Formula, Space group, Theory, Remark, Formation energy [eV/atom], experimental value
Si4Ge3, C2/m, PW91, doubtful: it includes the strain energy of another functional's geometry, 0.40, -
Si4C3Ge, P3m1, rev-vdW-DF2, -, 0.03, -
IrO5W, I4mm, LDA, doubtful: it includes the strain energy of another functional's geometry, -1.43, -
AuInSeTe, R3m, LAK, doubtful: it includes the strain energy of another functional's geometry, -0.18, -
CaFe2ZrO6, R3, PBE, -, -2.15, -
Ga4Mn, Im-3m, PBE+rVV10L, -, -0.19, -
hexagonal Ge2Sb2Te5, P-3m1, rVV10, -, -0.11, "formation enthalpy -96.16 kJ/mol (layered tetradymite-like, 298 K, silver-saturated, extrapolated from 455-505 K, EMF of galvanic cells)"
CoNiRu2, P2/m, PBEsol, -, 0.40, -
In8P2As3Sb3, P3m1, MACE-MPA-0 (machine-learned potential), -, -0.17, -
Co2Ni2Ag, R-3m, PET-OMat-S (machine-learned potential), -, 0.22, -
Ga2Ge2S5, P-3m1, LDA, -, -0.53, -
Ti2CSi, Pmmn, r2SCAN, -, -0.65, -